First-principles data

At the PBEsol level, lanthanum orthotantalate (LaTaO4) [P-4m2, tetragonal] shows a heat of formation of -3.0 eV/atom.